{"formula": "gaseous Mo(Me-amd)⁻", "case": "septet, anion of: (N,N'-dimethylacetamidinato)molybdenum", "xc": "ωB97M-V//ωB97X-D3(BJ)", "remark": "a ground state's spin is unsure", "electronic energy of the quintet relative to the septet [eV]": 0.09}
{"formula": "gaseous MoI⁻", "case": "septet, anion of: molybdenum monoiodide", "xc": "PBE0-D3(BJ)//ωB97X-D3(BJ)", "remark": "the quintet is spin-contaminated, so the true gap may differ much", "electronic energy of the quintet relative to the septet [eV]": 0.55}
{"formula": "gaseous MoCl⁻", "case": "septet, anion of: molybdenum monochloride", "xc": "B2GP-PLYP-D3(BJ)//ωB97X-D3(BJ)", "remark": "the quintet is spin-contaminated, so the true gap may differ much; a ground state's spin is unsure", "electronic energy of the quintet relative to the septet [eV]": 0.18}
{"formula": "gaseous Mn(O2CH)", "case": "name: (formato)manganese", "xc": "r2SCAN-D4//ωB97X-D3(BJ)", "remark": "the quintet is spin-contaminated, so the true gap may differ much", "electronic energy of the quintet relative to the septet [eV]": 0.85}
{"formula": "gaseous MnH", "case": "name: manganese monohydride", "xc": "PBE0-D3(BJ)//ωB97X-D3(BJ)", "remark": "the quintet is spin-contaminated, so the true gap may differ much; a ground state's spin is unsure", "electronic energy of the quintet relative to the septet [eV]": 0.25}
{"formula": "gaseous MnMe", "case": "name: methylmanganese", "xc": "PBE0-D3(BJ)//ωB97X-D3(BJ)", "remark": "the quintet is spin-contaminated, so the true gap may differ much; a ground state's spin is unsure", "electronic energy of the quintet relative to the septet [eV]": 0.15}
{"formula": "gaseous MnCl", "case": "name: manganese monochloride", "xc": "PBE0-D3(BJ)//ωB97X-D3(BJ)", "remark": "the quintet is spin-contaminated, so the true gap may differ much", "electronic energy of the quintet relative to the septet [eV]": 0.66}
{"formula": "gaseous MoBr⁻", "case": "septet, anion of: molybdenum monobromide", "xc": "r2SCAN-D4//ωB97X-D3(BJ)", "remark": "the quintet is spin-contaminated, so the true gap may differ much", "electronic energy of the quintet relative to the septet [eV]": 0.54}